Calculated properties

We ran RPBE on the (112) face of paramelaconite (Cu4O3) (remark: on (112), next to Cu) and found that its barrier to splitting gaseous O2 in RPBE is 0.44 eV.
We ran RPBE on the (21-31) face of MgAg6Zn6 intermetallic in R-3 (remark: on (21−31), with the saddle 1.40 eV below the gas) and found that its barrier to splitting gaseous O2 in RPBE is 0.00 eV.
We ran RPBE on the (031) surface of YPdGe in Imm2 (remark: on the Y3PdGe2 side of (031), with the saddle 3.35 eV below the gas) and found that its barrier to splitting gaseous O2 in RPBE is 0.00 eV.
When the (100) face of palladium boride Pd5B2 in C2/c is calculated with RPBE (remark: on (100), nearest to B), the barrier to splitting gaseous O2 in RPBE is 0.42 eV.
We ran RPBE on the MnP-type PdSi (011) surface (remark: on (011), with the saddle 1.75 eV below the gas) and found that its barrier to splitting gaseous O2 in RPBE is 0.00 eV.
We ran RPBE on the (010) face of Ag3CdIn intermetallic in P21/m (remark: on (010), with the saddle 0.04 eV below the gas) and found that its barrier to splitting gaseous O2 in RPBE is 0.00 eV.
We ran RPBE on the (111) surface of PtGaGe in F-43m (remark: on the Ga side of (111)) and found that its barrier to splitting gaseous O2 in RPBE is 0.00 eV.
We ran RPBE on the (111) face of platinum zinc germanide PtZnGe in F-43m (remark: on the Ge side of (111)) and found that its barrier to splitting gaseous O2 in RPBE is 0.00 eV.